Calculated properties

PBEsol predicts that the In<sub>V</sub> defect in V<sub>4</sub>PS<sub>8</sub> (space group No. 216) (substituted fraction x = 1/8) has a ΔE<sub>sub</sub> of 1.9 eV.

SCAN0 gives BeCu<sub>2</sub>SnS<sub>4</sub> (space group No. 5) a calculated E<sub>g</sub> of 2.6 eV.

PBEsol predicts that the V<sub>Sn</sub><sup>0</sup> defect (site 3 of 5) in Ca<sub>3</sub>LaSn<sub>12</sub> (space group No. 123) (32-atom host supercell, chemical potentials taken from the elemental phases) has a formation enthalpy of 1.0 eV.

r2SCAN+rVV10 gives the Pd<sub>Pt</sub><sup>0</sup> defect (site 2 of 5) in MnPt<sub>14</sub>Pd (space group No. 123) (32-atom host supercell, chemical potentials taken from the elemental phases) a formation enthalpy of -0.3 eV.

HSE06 gives the Fe<sub>Ni</sub> defect in Rb<sub>2</sub>Co<sub>2</sub>NiS<sub>4</sub> (space group No. 69) (substituted fraction x = 1/4) a calculated widest band gap in the vicinity of the Fermi level of 2.017 eV, a calculated HOMO-LUMO gap of 2.017 eV, a M<sub>tot</sub> per cell of 10 Bohr magnetons and a largest single-site spin moment (m<sub>max</sub>) of 2.074 Bohr magnetons.

r²SCAN predicts that the Ba<sub>2</sub>CuZn (11-20) surface (space group No. 160) (6.7 Å thick) has a calculated E<sub>g</sub> of 0.0 eV.

PBEsol+DMFT predicts that TaCo<sub>2</sub>Al (space group No. 225) has a largest local d moment surviving at long times in the paramagnet of 0.494 Bohr magnetons and a maximum equal-time d-shell moment of 1.457 Bohr magnetons.

LDA predicts that the Cd<sub>3</sub>O<sub>2</sub>Cl<sub>2</sub> (001) surface (space group No. 14) (11.9 Å thick) (remark: doubtful: it includes the strain energy of another functional's geometry) has a surface energy γ of 0.9 J/m^2.

SCAN+rVV10 gives the Ti<sub>2</sub>TaMo<sub>2</sub> (0001) surface (space group No. 166) (9.2 Å thick) an E<sub>vac</sub> − E<sub>F</sub> of 3.8 eV.

PBEsol+D3(BJ) gives Mg<sub>2</sub>Au<sub>2</sub>Ag (space group No. 127) a calculated E<sub>g</sub> of 0.0 eV.

r²SCAN gives IrPTe (space group No. 29) a calculated lowest direct bandgap of 1.662 eV.

mBJ predicts that MgZn<sub>3</sub>SeTe<sub>3</sub> (space group No. 160) has a calculated widest band gap in the vicinity of the Fermi level of 2.550 eV and a calculated HOMO-LUMO gap of 2.550 eV.

HSE06+D3(BJ) predicts that Hf<sub>4</sub>S<sub>3</sub>Se<sub>4</sub>Te (space group No. 156) has a density of states N(E) averaged over approximately E<sub>F</sub> ± 0.4 eV of 0.145 states/eV per atom.

PBEsol gives the CaRh<sub>2</sub>Al<sub>2</sub> (100) surface (space group No. 129) (8.5 Å thick) a surface energy γ of 1.6 J/m^2.

HSE06 gives the (101) surface of Ti3Pd4 (space group I4/mmm) (9.6 Å film) an E<sub>vac</sub> − E<sub>F</sub> of 4.0 eV.

PBEsol predicts that Na<sub>2</sub>CdSiSe<sub>4</sub> (space group No. 82) (remark: without LO-TO splitting) has a highest optical phonon frequency at Γ of 416 cm-1.